compound & space group & system & method & remark & result \\
\hline
Al3NAs2 & I-4m2 & at 4 GPa & PET-OMat-S+D3(BJ) (machine-learned potential) & - & mean phonon thermal conductivity κ_ph at a temperature of 300 K 22.09 W/m·K; 300 K lattice thermal conductivity (LTC) transverse to the c axis 26.12 W/m·K; κ_l,avg (300 K, no isotope scattering) 22.09 W/m·K \\
Hg4Te3Se & Pm & - & rVV10 & - & average volume per atom 33.0 Å³/atom \\
CaRhAs & P-6m2 & - & MS2 & doubtful: it includes the strain energy of another functional's geometry & enthalpy of formation -0.78 eV per atom \\
gadolinium rhodium hydride GdRhH6 & R-3m & - & revM06 & - & highest spin magnetic moment among all atomic sites 6.944 μB \\
zirconium rhodium phosphide Zr2RhP & Amm2 & - & AM05 & - & computed bandgap 0.00 eV \\
lanthanum palladium indium silicide LaPdIn2Si & Imm2 & - & LDA & - & average DOS within approximately ±0.2 eV of the Fermi level 0.269 states/eV per atom \\
MgSiO3 post-perovskite & Cmcm & +2% strain along [010], no Poisson relaxation & r2SCAN & - & mean NN distance 1.851 Å; min. Mg–1NN distance 2.040 Å; maximum first-shell bond length around magnesium 2.292 Å \\
Mg6In2N & Fm-3m & - & PBEsol & without LO-TO splitting & highest-frequency Γ mode without LO–TO splitting 433 cm⁻¹ \\
HgCdSTe & Pmm2 & - & PET-OMAD-S (machine-learned potential) & - & average volume per atom 29.4 Å³/atom \\
ordered Mo0.5W0.5Ge2 & Cmmm & external pressure of 3 GPa & PBEsol & - & computed bandgap 0.00 eV \\
cadmium tin telluride CdSn3Te4 & P4/mmm & - & HSE06 & - & average volume per atom 31.1 Å³/atom \\
ZrCs2Br3Cl3 & P1 & - & r2SCAN & - & average high-frequency dielectric constant 3.089; static refractive index n(0) averaged over directions 1.758 \\